First-principles data

At the r2SCAN+rVV10 with HSE06 band edges level, Mg on Pb's site in galena (PbS) (Fm-3m) (with the pure elements as reservoirs) (remark: not checked against measurements) shows a formation energy with Fermi level in mid gap of -1.53 eV and a most stable charge with Fermi level in mid gap of 0.00 e.

At the r2SCAN with HSE06 band edges level, Li substituting for Zn (LiZn) in ordered inverse spinel Zn2SnO4 (#91) (on the 4a site with 6 O neighbours at a mean 2.12 Å, with the pure elements as reservoirs) (remark: not checked against measurements) shows a formation energy with Fermi level in mid gap of 0.31 eV and a most stable charge with Fermi level in mid gap of -1 e.

According to rev-vdW-DF2 with HSE06 band edges, interstitial Ru in ZrSiO4 (I41/amd) (with the pure elements as reservoirs) (remark: a lower state may be missing; not checked against measurements) has a formation energy with Fermi level in mid gap of 5.07 eV and a most stable charge with Fermi level in mid gap of 2 e.

At the HSE06 level, Te-site Er in alpha-tellurium(IV) oxide (P41212, #92) (chemical potentials referenced to the elemental phases) (remark: the guest's 4f shell is frozen; not checked against measurements) shows a formation energy with Fermi level in mid gap of -6.81 eV, a most stable charge with Fermi level in mid gap of -1 e, a formation energy with Fermi level at valence band top (charge +3) of -7.76 eV, a formation energy with Fermi level at valence band top (charge +2) of -7.54 eV, a formation energy with Fermi level at valence band top (charge +1) of -6.61 eV and a formation energy with Fermi level at valence band top (charge -1) of -4.72 eV.

According to r2SCAN with HSE06 band edges, C on Ta's site in Aurivillius-phase SrBi2Ta2O9 (Cmc21) (with the pure elements as reservoirs) (remark: not checked against measurements) has a formation energy with Fermi level in mid gap of 8.32 eV and a most stable charge with Fermi level in mid gap of -1 e.

At the r2SCAN with HSE06 band edges level, B substituting for Se (BSe) in MgZn7Se8 (#216) (an ordered alloy, on the 16e site with 4 Zn neighbours at a mean 2.47 Å, with the pure elements as reservoirs) (remark: not checked against measurements) shows a formation energy with Fermi level in mid gap of 5.93 eV and a most stable charge with Fermi level in mid gap of -1 e.

At the HSE06 level, the Pt interstitial (Pt_i) in rhombohedral BaTiO3 (with the pure elements as reservoirs) (remark: a lower state may be missing; a hybrid suits this metal reservoir poorly; not checked against measurements) shows a formation energy with Fermi level in mid gap of 3.87 eV, a most stable charge with Fermi level in mid gap of 2 e, a formation energy with Fermi level at valence band top (charge +4) of -1.80 eV, a formation energy with Fermi level at valence band top (charge +3) of -1.26 eV, a formation energy with Fermi level at valence band top (charge +2) of -0.29 eV and a formation energy with Fermi level at valence band top (charge +1) of 3.29 eV.

At the HSE06 level, C on Mg's site in MgZnSe2 (P-4m2) (an ordered alloy, with the pure elements as reservoirs) (remark: not checked against measurements) shows a formation energy with Fermi level in mid gap of 7.73 eV, a most stable charge with Fermi level in mid gap of 1 e, a formation energy with Fermi level at valence band top (charge +2) of 5.09 eV, a formation energy with Fermi level at valence band top (charge +1) of 6.26 eV, a formation energy with Fermi level at valence band top (charge 0) of 7.97 eV and a formation energy with Fermi level at valence band top (charge -1) of 9.80 eV.